Relaxed structures from a DFT study of an O vacancy near the interface of Al2O3 on In0.5Ga0.5As(110)

They can include metastable forms and reference structures, such as a clean host or a free molecule. Learned potentials proposed many of the starting structures, and made any amorphous part.

A periodic cell (Al60As54Ga30H4In24O89, charge +2), relaxed in r2SCAN:
261
Lattice="11.849 0 0 0 12.4576 0 0.4713 -0.3127 30.4117" pbc="T T T"
As 1.646 4.121 0.124
As 1.612 8.216 0.167
As 7.48 8.283 0.258
As 1.614 12.434 0.298
As 7.775 4.084 0.441
Ga 3.086 6.168 0.442
Ga 9.102 1.875 0.614
Ga 8.881 6.32 0.738
Ga 2.771 2.088 0.815
Ga 2.715 10.297 0.754
As 7.69 12.305 0.812
Ga 8.964 10.146 0.88
H 8.469 12.392 2.115
In 0.243 4.109 2.349
In 0.269 8.205 2.416
In 6.109 4.13 2.503
In 6.004 8.216 2.523
In 0.206 12.376 2.509
As 10.491 2.024 2.625
As 4.431 2.11 2.624
As 4.426 6.142 2.552
As 10.455 6.17 2.599
As 4.38 10.268 2.576
As 10.498 10.265 2.736
In 5.825 12.401 2.715
Ga 9.006 2.007 4.643
As 1.702 4.108 4.577
As 7.658 4.092 4.625
Ga 3.13 6.144 4.649
Ga 9.045 6.155 4.648
As 1.738 8.206 4.61
As 7.652 8.229 4.582
As 1.743 12.394 4.644
Ga 3.069 2.045 4.702
Ga 3.066 10.29 4.68
Ga 8.997 10.314 4.697
As 7.6 12.393 4.682
In 0.123 -0.065 6.699
As 10.365 2.005 6.724
In 0.116 4.083 6.665
In 6.07 4.079 6.719
As 4.461 6.147 6.726
As 10.366 6.159 6.734
In 0.116 8.227 6.665
In 6.062 8.216 6.682
As 4.467 10.302 6.713
As 10.371 10.316 6.739
In 6.036 -0.059 6.779
As 4.446 2.023 6.762
As 1.715 -0.075 8.781
As 7.654 -0.07 8.834
Ga 3.064 2.012 8.821
Ga 9.016 2.001 8.817
As 1.691 4.078 8.772
As 7.648 4.073 8.816
Ga 3.07 6.143 8.77
Ga 9.016 6.144 8.814
As 1.705 8.226 8.754
As 7.652 8.222 8.774
Ga 3.074 10.294 8.753
Ga 9.007 10.302 8.793
As 4.446 6.135 10.822
In 6.048 8.198 10.846
In 11.972 8.214 10.847
As 4.472 10.293 10.78
As 10.367 10.3 10.845
In 6.02 -0.058 10.888
In 11.976 -0.083 10.867
As 4.425 2.009 10.9
As 10.37 1.995 10.906
In 6.054 4.059 10.902
In 11.978 4.061 10.885
As 10.374 6.138 10.893
Ga 3.145 10.264 12.841
Ga 8.911 10.291 12.842
As 1.768 -0.122 12.915
Ga 3.118 6.11 12.891
As 1.752 8.205 12.892
As 7.612 8.183 12.945
As 7.599 -0.058 12.973
Ga 3.112 1.974 13.012
Ga 8.98 1.993 12.988
As 1.745 4.045 12.956
As 7.611 4.073 13.022
Ga 9.005 6.127 12.967
As 10.274 10.258 14.836
In 11.946 8.261 14.935
As 4.543 10.305 14.853
In 11.89 12.286 14.876
As 10.464 1.974 15.005
As 4.404 6.118 14.989
As 10.419 6.127 15.012
In 6.025 8.162 15.045
As 4.445 1.991 15.148
In 12.038 4.064 15.068
In 6.125 -0.067 15.197
In 6.046 4.036 15.157
Ga 2.64 6.434 16.694
Ga 3.003 10.292 16.736
As 1.632 -0.086 16.921
Ga 8.94 10.093 16.908
Ga 2.806 2.049 17.032
As 7.962 3.747 17.034
As 7.92 -0.127 17.132
Ga 9.053 5.952 17.064
As 1.379 8.462 17.125
As 7.57 7.976 17.187
As 1.518 4.269 17.316
Ga 9.722 1.759 17.41
H 3.993 10.391 17.957
H 7.192 3.905 18.328
O 3.599 6.656 18.329
O 10.338 10.001 18.27
O 10.915 2.866 18.481
O 3.404 1.473 18.887
O 9.987 5.559 18.872
O 10.452 0.543 18.974
O 4.999 4.085 19.137
Al 11.388 4.496 19.165
Al 10.976 11.379 19.177
Al 2.115 0.158 19.294
Al 3.82 5.309 19.418
Al 3.878 7.872 19.578
Al 7.049 8.461 19.63
O 5.187 9.049 19.555
Al 9.756 9.121 19.723
O 8.055 9.902 19.66
O 0.782 11.213 19.712
O 8.775 7.685 19.872
Al 11.189 1.86 19.995
Al 4.032 2.704 19.991
O 6.274 11.623 19.98
O 2.783 4.109 20.222
O 3.201 11.288 20.209
O 1.113 1.377 20.271
Al 9.003 6.051 20.273
O 2.294 8.379 20.32
Al 4.875 10.647 20.296
O 5.946 2.308 20.399
Al 6.256 4.026 20.406
O 0.69 5.695 20.389
O 7.355 5.404 20.53
O 4.538 6.531 20.526
Al 1.877 10.123 20.515
O 11.301 8.573 20.636
O 10.077 10.779 20.738
Al 6.315 0.689 20.771
O 10.916 3.621 20.768
Al 8.121 11.207 20.775
Al 0.782 7.404 20.887
O 8.055 0.538 21.082
O 6.709 7.963 21.39
Al 1.672 4.628 21.502
Al 5.947 6.335 21.617
O 10.663 1.18 21.668
O 3.551 2.162 21.669
Al 1.862 1.803 21.806
O 5.451 4.513 21.917
O 9.82 5.951 21.887
Al 11.184 9.971 21.969
O 5.226 0.41 22.062
O 1.19 9.986 22.133
O 4.992 10.203 22.059
Al 9.006 1.419 22.228
Al 10.187 4.217 22.275
O 7.763 10.503 22.391
O 1.13 3.219 22.516
Al 6.456 9.272 22.546
O 8.727 3.148 22.614
O 2.637 5.458 22.706
O 0.566 7.079 22.684
O 1.411 0.509 22.954
Al 4.814 1.975 23.007
Al 10.634 7.157 23.028
Al 11.464 0.427 23.058
O 5.206 6.605 23.18
O 10.42 8.888 23.157
Al 4.744 11.6 23.221
O 11.022 11.249 23.293
Al 4.333 5.039 23.358
O 8.93 0.45 23.703
O 11.122 4.407 23.739
Al 1.971 9.671 23.698
O 2.884 8.182 23.804
O 6.434 1.951 23.888
Al 1.958 6.618 23.923
O 4.267 3.42 24.049
Al 7.944 11.405 23.968
Al 7.563 3.294 24.123
O 3.227 10.879 24.117
O 4.079 0.73 24.15
O 6.128 8.754 24.172
O 6.237 11.674 24.174
Al 0.454 3.016 24.315
O 11.168 1.576 24.355
Al 4.513 7.66 24.399
Al 2.336 0.6 24.482
Al 10.723 10.025 24.596
O 6.878 4.744 24.659
O 10.128 6.747 24.653
O 2.053 2.269 24.946
O 3.591 6.035 24.908
O 0.702 9.714 24.883
O 8.873 10.295 24.958
Al 9.495 1.291 25.222
Al 5.955 0.632 25.29
Al 11.238 5.351 25.293
O 8.797 2.922 25.356
O 0.906 6.38 25.376
Al 3.68 2.821 25.596
O 7.695 0.445 25.944
O 12.056 3.832 25.885
Al 6.542 8.509 25.886
O 2.059 -0.173 26.02
Al 3.323 11.048 25.952
O 7.506 7.008 26.06
O 4.812 8.188 26.115
Al 9.259 7.022 26.181
O 4.986 1.807 26.35
Al 6.807 5.316 26.289
O 4.931 11.508 26.304
O 10.764 10.156 26.392
Al 3.725 5.64 26.655
O 2.968 4.002 26.754
O 10.139 5.608 26.765
O 2.543 9.739 26.818
Al 0.654 9.801 26.773
Al 8.973 10.081 26.779
O 10.066 1.4 26.876
O 7.122 9.823 26.91
O 5.327 5.45 27.078
Al 8.965 3.069 27.159
Al 1.089 7.004 27.168
Al 1.298 3.707 27.277
O 2.867 6.991 27.447
O 9.353 8.335 27.371
O 7.685 4.307 27.492
Al 3.729 8.571 27.504
Al 7.917 0.334 27.706
Al 5.746 10.738 27.686
Al 1.734 0.308 27.78
O 0.935 1.976 27.817
O 0.476 11.434 27.938
O 0.722 5.318 27.951
O 9.08 11.454 27.957
Al 4.931 1.191 28.089
Al 11.075 1.845 28.228
O 6.28 -0.127 28.303
O 3.364 0.522 28.266
O 8.017 1.987 28.261
O 10.386 3.494 28.328
Al 10.852 5.204 28.337
O 4.732 9.584 28.486
Al 6.908 3.3 28.838
Al 10.721 11.443 28.775
Al 9.956 8.183 29.027
O 5.392 2.544 29.056
O 10.383 6.485 29.435
O 10.681 0.693 29.499
O 10.496 9.811 29.565
H 4.651 5.885 29.735

A periodic cell (Al60As54Ga30H4In24O89, charge +1, net moment 1 μB), relaxed in r2SCAN:
261
Lattice="11.849 0 0 0 12.4576 0 0.4713 -0.3127 30.4117" pbc="T T T"
As 1.857 4.309 0.07
As 1.665 8.346 0.073
As 7.523 8.328 0.249
Ga 3.232 6.385 0.414
As 1.989 0.292 0.484
As 7.737 4.106 0.456
Ga 3.38 2.506 0.579
Ga 2.861 10.384 0.611
Ga 9.095 1.923 0.655
Ga 8.903 6.341 0.713
As 7.754 12.317 0.819
Ga 9.045 10.15 0.876
H 8.558 12.396 2.107
In 0.416 4.211 2.285
In 0.362 8.285 2.372
In 0.276 0.097 2.523
As 10.543 6.231 2.523
As 4.44 10.388 2.513
As 10.563 2.18 2.578
In 6.223 4.277 2.622
As 4.508 6.259 2.555
In 6.062 8.333 2.569
As 4.609 2.236 2.655
As 10.627 10.373 2.671
In 5.931 0.028 2.75
As 1.83 0.034 4.621
Ga 9.108 2.118 4.648
As 1.781 4.207 4.556
Ga 9.176 6.27 4.632
As 1.804 8.29 4.573
As 7.775 8.344 4.553
Ga 3.133 10.375 4.643
As 7.712 0.036 4.684
Ga 3.145 2.154 4.681
As 7.792 4.217 4.675
Ga 3.209 6.247 4.651
Ga 9.123 10.431 4.675
In 0.213 0.029 6.702
As 4.528 2.108 6.732
As 10.455 2.091 6.71
In 0.198 4.174 6.663
In 6.145 4.173 6.743
As 4.546 6.243 6.706
As 10.465 6.257 6.721
In 0.209 8.324 6.668
In 6.155 8.313 6.664
As 4.545 10.388 6.662
As 10.467 10.407 6.719
In 6.121 0.028 6.784
As 1.788 8.315 8.746
Ga 3.161 10.382 8.732
As 1.802 0.007 8.77
As 7.721 0.012 8.836
Ga 3.146 2.098 8.815
Ga 9.088 2.083 8.806
As 1.775 4.163 8.757
As 7.729 4.154 8.816
Ga 3.146 6.236 8.759
Ga 9.089 6.234 8.806
As 7.732 8.309 8.752
Ga 9.082 10.395 8.78
As 4.517 6.207 10.798
In 0.188 8.304 10.846
In 6.112 8.276 10.829
As 4.543 10.368 10.759
As 10.427 10.378 10.829
In 0.189 -0.003 10.856
In 6.094 0.014 10.911
As 4.494 2.075 10.894
As 10.432 2.071 10.878
In 0.193 4.133 10.872
In 6.114 4.136 10.9
As 10.446 6.215 10.877
Ga 3.202 10.354 12.825
Ga 8.967 10.383 12.836
As 1.805 -0.056 12.914
As 1.807 4.119 12.939
Ga 3.155 6.199 12.854
As 1.808 8.287 12.893
As 7.671 8.258 12.923
As 7.647 0.02 13.001
Ga 3.157 2.035 13.011
Ga 9.035 2.062 12.961
As 7.668 4.144 13.005
Ga 9.06 6.206 12.957
As 10.302 10.305 14.847
As 4.631 10.413 14.816
In 11.889 -0.098 14.858
In 12.001 8.357 14.946
As 10.482 2.057 14.972
In 12.072 4.107 15.028
As 4.416 6.175 14.957
As 10.486 6.197 14.999
In 6.036 8.227 15
As 4.482 2.016 15.149
In 6.04 4.099 15.108
In 6.264 0.016 15.287
Ga 2.641 6.448 16.667
Ga 3.12 10.363 16.711
As 1.65 -0.089 16.896
Ga 8.912 10.26 16.89
Ga 2.815 2.036 17.021
As 7.933 3.84 16.97
Ga 9.04 6.024 16.997
As 7.581 8.058 17.128
As 1.482 8.532 17.131
Ga 9.598 1.767 17.302
As 1.513 4.259 17.311
As 7.813 -0.026 17.425
H 4.125 10.548 17.925
H 7.143 4.016 18.25
O 3.589 6.57 18.315
O 10.294 9.956 18.264
O 10.824 2.802 18.448
O 9.967 5.52 18.849
O 3.376 1.41 18.915
O 10.431 0.463 19.02
Al 11.332 4.419 19.113
O 4.961 3.993 19.163
Al 10.932 11.314 19.189
Al 2.065 0.108 19.279
Al 3.766 5.214 19.395
O 5.132 8.942 19.527
Al 3.821 7.775 19.572
Al 7.001 8.377 19.578
Al 9.688 9.051 19.685
O 7.992 9.819 19.679
O 0.751 11.155 19.687
O 8.714 7.6 19.829
Al 11.122 1.795 19.962
Al 3.984 2.627 20.026
O 6.214 11.526 20.07
Al 8.966 5.974 20.242
O 3.163 11.198 20.207
O 1.059 1.338 20.257
O 2.743 4.034 20.251
O 2.25 8.299 20.328
Al 4.82 10.531 20.264
Al 6.211 3.95 20.431
O 0.66 5.641 20.401
O 5.881 2.239 20.484
O 7.322 5.313 20.534
O 4.478 6.434 20.528
Al 1.827 10.052 20.487
O 11.214 8.473 20.634
O 10.877 3.566 20.744
O 10.019 10.701 20.732
Al 6.239 0.608 20.814
Al 8.053 11.147 20.759
Al 0.733 7.345 20.883
O 7.975 0.466 21.134
O 6.682 7.864 21.362
Al 1.623 4.576 21.509
Al 5.894 6.264 21.608
O 10.587 1.165 21.688
O 3.49 2.091 21.707
Al 1.791 1.751 21.799
O 9.778 5.879 21.876
Al 11.113 9.893 21.941
O 5.42 4.457 21.952
O 4.995 10.068 22.037
O 5.153 0.355 22.135
O 1.098 9.888 22.086
Al 8.933 1.366 22.249
Al 10.148 4.14 22.256
O 7.737 10.419 22.398
O 1.097 3.171 22.546
Al 6.458 9.161 22.522
O 8.666 3.1 22.637
O 2.58 5.433 22.708
O 0.514 7.027 22.695
O 1.312 0.468 22.917
Al 11.391 0.375 23.045
Al 4.76 1.939 23.032
Al 10.581 7.097 22.994
O 5.142 6.572 23.171
O 10.371 8.824 23.167
Al 4.734 11.454 23.17
O 10.946 11.195 23.255
Al 4.264 5.003 23.35
Al 1.959 9.723 23.636
O 8.843 0.39 23.731
O 11.056 4.281 23.745
O 3.085 11.079 23.738
O 2.836 8.202 23.832
O 6.387 1.925 23.917
Al 1.904 6.615 23.903
Al 7.896 11.32 23.956
Al 7.511 3.269 24.136
O 4.191 3.394 24.062
O 6.131 8.673 24.172
O 6.183 11.589 24.197
Al 0.434 2.863 24.328
Al 2.356 0.284 24.386
O 4.093 0.829 24.36
O 11.076 1.482 24.386
Al 4.464 7.641 24.392
O 10.085 6.657 24.621
Al 10.702 9.992 24.56
O 6.846 4.718 24.715
O 0.678 9.712 24.832
O 3.537 6.023 24.896
O 1.966 2.016 24.97
O 8.858 10.219 24.959
Al 9.424 1.236 25.233
Al 5.874 0.588 25.271
Al 11.172 5.233 25.255
O 8.712 2.865 25.401
O 0.845 6.29 25.374
Al 3.606 2.586 25.515
O 12.024 3.721 25.889
Al 6.506 8.442 25.887
O 1.819 11.953 25.873
O 7.61 0.374 25.977
O 7.482 6.96 26.141
Al 9.241 6.975 26.143
O 4.756 8.191 26.122
Al 6.739 5.274 26.344
O 4.872 11.47 26.341
O 10.816 10.412 26.357
O 5.002 1.782 26.475
Al 0.758 10.572 26.481
Al 3.675 5.544 26.602
O 2.94 3.882 26.684
O 10.081 5.535 26.736
Al 9.001 10.085 26.753
Al 3.22 11.389 26.816
O 9.94 1.331 26.925
O 7.132 9.745 26.91
O 2.379 9.816 27.049
O 5.254 5.448 27.122
Al 1.056 6.762 27.14
Al 8.815 3.003 27.197
Al 1.292 3.608 27.257
O 9.476 8.352 27.264
O 2.797 6.938 27.382
Al 3.609 8.565 27.473
O 7.533 4.22 27.567
Al 5.778 10.647 27.645
Al 7.862 0.277 27.721
O 3.26 0.273 28.024
O 0.669 5.171 27.962
O 9.016 11.403 27.996
Al 4.911 1.035 28.095
O 0.892 2.014 28.056
O 0.445 11.629 28.093
Al 10.985 1.832 28.222
O 7.854 1.918 28.31
O 10.25 3.449 28.327
Al 10.777 5.138 28.308
O 6.236 -0.231 28.357
O 4.623 9.63 28.443
Al 1.595 0.437 28.681
Al 10.646 11.443 28.806
Al 6.777 3.214 28.941
Al 9.908 8.17 28.993
O 5.236 2.319 29.282
O 10.353 6.467 29.367
O 10.653 0.7 29.529
O 10.517 9.782 29.516
H 4.837 6.114 29.743

A periodic cell (Al60As54Ga30H4In24O89, charge +2), relaxed in r2SCAN:
261
Lattice="11.849 0 0 0 12.4576 0 0.4713 -0.3127 30.4117" pbc="T T T"
As 1.832 4.189 0.05
Ga 3.041 10.234 0.151
Ga 3.196 6.25 0.334
As 7.504 8.312 0.255
As 2.062 0.161 0.395
As 7.734 4.095 0.447
Ga 3.377 2.408 0.562
Ga 9.093 1.914 0.655
Ga 8.889 6.325 0.724
As 7.729 12.316 0.787
Ga 9.013 10.163 0.88
H 8.499 12.404 2.096
In 0.393 4.151 2.277
In 0.313 8.248 2.303
As 4.372 10.298 2.331
In 0.322 0.027 2.442
As 4.463 6.21 2.5
As 10.531 6.182 2.51
As 10.577 2.103 2.559
As 4.604 2.17 2.635
In 6.191 4.233 2.596
In 6.017 8.291 2.576
As 10.616 10.346 2.649
In 5.877 12.383 2.702
As 1.763 4.158 4.536
As 1.781 8.246 4.497
As 7.756 8.294 4.532
Ga 3.113 10.329 4.53
As 1.821 -0.01 4.574
As 7.671 -0.024 4.643
Ga 9.087 2.056 4.614
As 7.772 4.165 4.643
Ga 3.181 6.199 4.61
Ga 9.152 6.219 4.618
Ga 3.135 2.109 4.66
Ga 9.1 10.388 4.659
In 0.173 4.13 6.644
In 0.191 8.289 6.616
In 6.134 8.28 6.647
As 4.517 10.347 6.58
In 0.198 -0.012 6.663
As 10.43 2.045 6.68
As 4.511 2.07 6.711
In 6.127 4.136 6.718
As 4.525 6.207 6.667
As 10.448 6.22 6.697
As 10.448 10.369 6.698
In 6.096 -0.018 6.757
As 1.781 -0.023 8.738
As 1.753 4.133 8.738
Ga 3.126 6.205 8.73
As 1.77 8.286 8.7
As 7.71 8.281 8.735
Ga 3.142 10.354 8.679
As 7.697 -0.02 8.811
Ga 3.126 2.068 8.795
Ga 9.066 2.05 8.783
As 7.709 4.126 8.792
Ga 9.069 6.206 8.788
Ga 9.062 10.365 8.765
As 4.519 10.35 10.721
In 0.172 -0.025 10.834
As 4.495 6.19 10.776
In 0.17 8.284 10.814
In 6.091 8.259 10.817
As 10.407 10.357 10.815
In 6.073 -0.007 10.893
As 10.413 2.049 10.855
As 4.473 2.056 10.876
In 0.175 4.114 10.86
In 6.092 4.117 10.878
As 10.427 6.196 10.859
Ga 3.137 6.191 12.842
Ga 3.184 10.344 12.801
Ga 8.948 10.371 12.83
As 1.785 -0.066 12.898
Ga 9.018 2.05 12.941
As 1.788 4.112 12.931
Ga 9.037 6.194 12.942
As 7.649 8.248 12.917
As 1.789 8.278 12.866
As 7.627 0.008 12.987
Ga 3.137 2.025 12.997
As 7.647 4.132 12.986
As 10.287 10.304 14.844
As 4.607 10.408 14.806
In 11.877 -0.099 14.854
In 11.98 8.348 14.922
As 10.471 2.059 14.952
In 12.057 4.114 15.028
As 4.396 6.178 14.954
As 10.459 6.195 14.988
In 6.022 8.228 15.005
As 4.467 2.013 15.136
In 6.019 4.099 15.09
In 6.248 0.008 15.282
Ga 2.63 6.463 16.679
Ga 3.089 10.349 16.702
As 1.64 -0.084 16.898
Ga 8.917 10.267 16.904
Ga 2.808 2.041 17.014
As 7.911 3.861 16.961
Ga 9.019 6.045 16.996
As 7.565 8.079 17.148
As 1.444 8.529 17.118
Ga 9.555 1.8 17.266
As 1.501 4.268 17.322
As 7.806 -0.018 17.423
H 4.082 10.5 17.927
H 7.131 4.005 18.251
O 3.582 6.608 18.331
O 10.296 9.962 18.288
O 10.78 2.801 18.438
O 3.382 1.434 18.911
O 9.957 5.529 18.857
O 10.425 0.46 19.041
Al 11.311 4.41 19.078
O 4.96 4.029 19.172
Al 10.944 11.323 19.204
Al 2.074 0.128 19.276
Al 3.764 5.252 19.41
Al 3.828 7.812 19.587
Al 7.006 8.404 19.608
O 5.141 8.978 19.571
Al 9.693 9.07 19.717
O 8 9.842 19.714
O 0.764 11.173 19.704
Al 11.124 1.8 19.947
O 8.718 7.621 19.853
Al 3.983 2.658 20.018
O 6.224 11.553 20.1
O 1.065 1.362 20.246
O 3.18 11.235 20.233
O 2.753 4.068 20.273
Al 8.973 5.994 20.257
Al 4.832 10.562 20.317
Al 6.207 3.989 20.442
O 2.264 8.344 20.355
O 5.883 2.276 20.507
O 0.691 5.701 20.458
O 4.483 6.468 20.546
Al 1.845 10.093 20.52
O 7.324 5.344 20.561
O 10.92 3.586 20.732
O 11.219 8.493 20.682
Al 6.254 0.644 20.824
O 10.028 10.721 20.761
Al 8.064 11.175 20.786
Al 0.758 7.391 20.932
O 7.99 0.5 21.145
O 6.69 7.897 21.402
Al 1.636 4.616 21.531
Al 5.896 6.3 21.634
O 10.612 1.186 21.693
O 3.494 2.11 21.7
Al 1.792 1.778 21.786
O 9.803 5.903 21.887
O 5.415 4.493 21.971
Al 11.119 9.918 21.968
O 1.108 9.918 22.118
O 5.008 10.114 22.093
O 5.188 0.395 22.165
Al 8.962 1.394 22.248
Al 10.211 4.171 22.25
O 7.736 10.456 22.437
O 8.724 3.136 22.632
O 1.116 3.196 22.557
Al 6.463 9.19 22.563
O 2.57 5.467 22.765
O 0.531 7.085 22.765
O 1.327 0.495 22.912
Al 4.769 1.996 23.005
Al 10.588 7.13 23.008
Al 11.41 0.398 23.051
O 5.143 6.61 23.203
O 10.355 8.854 23.192
Al 4.753 11.51 23.223
O 10.956 11.221 23.293
Al 4.262 5.041 23.363
O 8.863 0.421 23.736
Al 1.968 9.757 23.668
O 11.1 4.334 23.76
O 3.094 11.118 23.761
O 6.428 2.017 23.886
O 2.859 8.245 23.9
Al 1.916 6.669 23.962
Al 7.91 11.353 23.987
Al 7.588 3.341 24.11
O 4.208 3.429 24.075
O 6.127 8.711 24.227
Al 0.461 2.899 24.331
O 6.202 11.67 24.259
Al 2.364 0.31 24.38
O 4.111 0.879 24.362
O 11.104 1.521 24.385
Al 4.486 7.676 24.446
O 10.117 6.686 24.646
Al 10.696 10.005 24.581
O 6.926 4.781 24.7
O 3.551 6.051 24.939
O 0.677 9.71 24.86
O 1.977 2.029 24.987
O 8.838 10.234 25.005
Al 6.011 0.759 25.195
Al 9.464 1.268 25.23
Al 11.206 5.275 25.282
O 8.752 2.897 25.395
Al 3.629 2.573 25.502
O 0.858 6.392 25.504
O 12.085 3.775 25.894
Al 6.532 8.467 25.933
O 1.796 11.951 25.854
O 7.661 0.439 25.974
O 7.514 6.985 26.168
Al 9.269 6.992 26.163
O 4.79 8.197 26.214
Al 6.807 5.284 26.343
O 10.813 10.402 26.378
O 4.814 11.176 26.388
O 5.063 1.768 26.451
Al 0.741 10.591 26.494
Al 3.751 5.51 26.612
O 2.979 3.869 26.703
O 10.138 5.574 26.767
Al 9.01 10.083 26.795
Al 3.189 11.377 26.779
O 9.978 1.359 26.919
O 7.143 9.72 27.023
O 5.323 5.399 27.127
O 2.357 9.802 27.109
Al 8.844 2.985 27.2
Al 1.327 3.583 27.275
Al 1.193 6.655 27.263
O 9.526 8.351 27.293
O 2.892 6.902 27.433
Al 3.616 8.572 27.529
O 7.59 4.224 27.564
Al 7.848 0.272 27.721
Al 5.749 10.592 27.736
O 3.27 0.299 27.942
O 0.904 1.998 28.042
O 0.687 5.144 28.033
O 9.022 11.426 28.002
Al 4.921 1.044 28.076
O 0.44 11.638 28.088
Al 11.003 1.827 28.237
O 6.213 -0.244 28.33
O 7.86 1.911 28.304
O 10.269 3.444 28.341
Al 10.774 5.127 28.349
Al 1.618 0.434 28.66
O 4.584 9.592 28.681
Al 10.647 11.45 28.827
Al 6.79 3.221 28.926
Al 9.851 8.174 29.048
O 5.248 2.323 29.253
O 10.382 6.486 29.371
O 10.662 0.7 29.54
O 10.501 9.786 29.522
H 4.814 6.003 29.679
As 2.069 7.899 30.366
